{"formula": "monoclinic RbSb", "sg": "P2₁/c", "case": "(0 0 1)-oriented surface", "xc": "r2SCAN+rVV10", "specific surface energy [J/m^2]": 0.25}
{"formula": "hexagonal Gd₆FeSb₂", "sg": "P6̄2m", "case": "(0001)-oriented surface", "xc": "r2SCAN", "specific surface energy [J/m^2]": 1.07}
{"formula": "tetragonal RePt₈", "sg": "I4/mmm", "case": "(4 1 1)-oriented surface", "xc": "r2SCAN", "specific surface energy [J/m^2]": 1.89}
{"formula": "monoclinic Ag₂CdSnSeS₃", "sg": "Pc", "case": "(1 0 1)-oriented surface", "xc": "r2SCAN", "specific surface energy [J/m^2]": 0.35}
{"formula": "hexagonal Ba₂RhZn", "sg": "P6₃/mmc", "case": "(0001)-oriented surface", "xc": "r2SCAN+rVV10", "specific surface energy [J/m^2]": 0.26}
{"formula": "orthorhombic Hf₃PtN", "sg": "Cmcm", "case": "(1 3 0)-oriented surface", "xc": "r2SCAN", "specific surface energy [J/m^2]": 1.93}
{"formula": "Lu7Bi8HfO32", "sg": "I4", "case": "(110) surface", "xc": "r2SCAN", "specific surface energy [J/m^2]": 1.24}
{"formula": "tetragonal Al₄SnBi₂Te", "sg": "I4̄2m", "case": "(1 1 6)-oriented surface", "xc": "r2SCAN+rVV10", "specific surface energy [J/m^2]": 0.69}
{"formula": "hexagonal YHf₃N₄", "sg": "P6₃/mmc", "case": "(101̄1)-oriented surface", "xc": "r2SCAN", "specific surface energy [J/m^2]": 2.09}
{"formula": "monoclinic Cu₂CdIn₂Se₅", "sg": "Cm", "case": "(1 0 0)-oriented surface", "xc": "r2SCAN", "specific surface energy [J/m^2]": 0.46}
{"formula": "hexagonal Y₄InN₃", "sg": "P6₃/mmc", "case": "(213̄0)-oriented surface", "xc": "r2SCAN", "specific surface energy [J/m^2]": 1.46}
{"formula": "monoclinic Sr₅La₆Nb₄O₂₄", "sg": "C2/c", "case": "(0 1 0)-oriented surface", "xc": "r2SCAN", "specific surface energy [J/m^2]": 1.59}
{"formula": "Sr5Bi3", "sg": "P63/mcm", "case": "(10-12) surface", "xc": "r2SCAN", "specific surface energy [J/m^2]": 0.52}
{"formula": "tetragonal NiZr₃N₃", "sg": "P4/mmm", "case": "(1 1 0)-oriented surface, non-spin-polarized", "xc": "r2SCAN", "specific surface energy [J/m^2]": 1.66}
{"formula": "half-Heusler LiGaSn", "case": "(1 0 0)-oriented surface", "xc": "r2SCAN", "specific surface energy [J/m^2]": 0.82}
{"formula": "tetragonal In₂SiTe", "sg": "I4̄2d", "case": "(1 1 0)-oriented surface", "xc": "r2SCAN+rVV10", "specific surface energy [J/m^2]": 0.64}
{"formula": "TlPb2Se3", "sg": "Immm", "case": "(001) surface", "xc": "r2SCAN+rVV10", "specific surface energy [J/m^2]": 0.46}
{"formula": "monoclinic Ba₂MgAsP", "sg": "C2/m", "case": "(0 0 1)-oriented surface", "xc": "r2SCAN", "specific surface energy [J/m^2]": 0.43}
{"formula": "Y15CoO16(O2)8", "sg": "Cm", "case": "(120) surface", "xc": "r2SCAN", "specific surface energy [J/m^2]": 0.91}
{"formula": "rhombohedral Ag₈Ga₇CrO₁₆", "sg": "R3̄m", "case": "(112̄0)-oriented surface", "xc": "r2SCAN", "specific surface energy [J/m^2]": 1.09}
{"formula": "monoclinic Sr₂InRuO₆", "sg": "P2₁/c", "case": "(0 0 1)-oriented surface", "xc": "r2SCAN", "specific surface energy [J/m^2]": 1.26}
{"formula": "orthorhombic CaZr₂N₃", "sg": "Pnma", "case": "(1 0 2)-oriented surface", "xc": "r2SCAN", "specific surface energy [J/m^2]": 1.30}
{"formula": "orthorhombic Y₅Sn₄", "sg": "Cmce", "case": "(1 0 0)-oriented surface", "xc": "r2SCAN", "specific surface energy [J/m^2]": 0.98}
{"formula": "cubic Cu₄ZrTe₄", "sg": "P4̄3m", "case": "(1 0 0)-oriented surface", "xc": "r2SCAN+rVV10", "specific surface energy [J/m^2]": 0.47}